DFT results

Lu2O6U (P321), temperature: 300 / DFT (r2SCAN) / phonon thermal conductivity along the c axis at room temperature from r2SCAN Boltzmann transport calculations 4.32 W/m-K
(10-12) ordered Y5Ge1.5Si1.5 surface (P-62m) / DFT (r2SCAN) / specific surface energy 1.17 J/m^2
Ga3NO3 (R-3m) / DFT (r2SCAN) / κ_L along the highest-κ direction at room temperature (r2SCAN, BTE) 15.62 W/m-K
AlBi3In2 (I-4m2), temperature: 300 / Boltzmann equation in PET-MAD, on a structure that the potential relaxed and DFT didn't / average phonon linewidth-to-frequency ratio at room temperature from the Boltzmann transport equation with a machine-learned interatomic potential 0.70 % / MLIP-BTE fraction of phonon thermal conductivity arising from intermode tunneling at room temperature 0.38 % / relative contribution of four-phonon processes to the scattering of heat-carrying modes at room temperature, from the Boltzmann transport equation with a machine-learned potential 33.9 % / mean free path above which phonons carry half of the heat at room temperature (Boltzmann transport, machine-learned potential) 457.4 nm
CuGa3P2Se2 (Cmm2) / hybrid DFT (HSE06) / calculated band gap 1.19 eV
Ga2GeTe (I-42d) / G0W0@r2SCAN (with r2SCAN's spin-orbit coupling added) / calculated minimum direct band gap (G0W0+SOC) 0.90 eV / calculated direct QP gap minus fundamental QP gap (G_0W_0, SOC included) 0.00 eV
RbSb (P2_12_12_1) / AMSET without the carriers' screening of phonons (r2SCAN's bands fitted to HSE06's, with spin-orbit coupling) / AMSET hole drift mobility at T = 600 K 2 cm²/Vs / AMSET power factor S²σ at optimal hole doping at 600 K 4.7 μW/(cm K²) / AMSET thermopower at 600 K for 10¹⁹ cm⁻³ hole doping 477 μV K⁻¹ / ZT_max (p-type, T = 600 K, κ_ph assumed) 0.22 / AMSET hole mobility along the second-best axis at 600 K 1 cm²/Vs / inverse hole lifetime due to polar phonons in the impurity-free crystal at 600 K 483.5 per ps
CeClO4V (C2/m) / r2SCAN+U / average volume per atom 16.6 Å3/atom
LiO4Ti2 (C2/m) / DFT (r2SCAN) / enthalpy of formation -3.06 eV/atom
AgGaSTe (Cc) / hybrid DFT (HSE06) / average volume per atom 26.0 Å3/atom
Ac4N3 (R-3m) / DFT (r2SCAN) / calculated band gap 0.00 eV
AgF6Sn (P-1) / DFT (r2SCAN) / enthalpy of formation -2.17 eV/atom
B4MnMo3 (Pm) / r2SCAN+DMFT at 600 K with a fixed double counting / change in resistivity ρ on lowering the assumed scattering rate from Γ to Γ/10 26 % / DMFT power factor in the paramagnetic state at 600 K 0.0 μW/(cm K²) / electronic thermal conductivity κ_e in the paramagnetic state at 600 K from DMFT 21.1 W/m-K
sulvanite-type Cu3TaSe4 (P-43m) / DFT (r2SCAN) / bulk modulus K 38 GPa
ordered Ni3Ge0.5Si0.5 (P4/mmm) / DFT (r2SCAN) / average volume per atom 10.7 Å3/atom
CsGaS3 (P2_1/c) / DFT (r2SCAN) / ε_inf 3.70 / lowest zone-center optical phonon frequency 23 cm⁻¹ / maximum zone-center phonon frequency with LO-TO splitting 491 cm⁻¹ / average frequency of the IR-active modes 43 cm⁻¹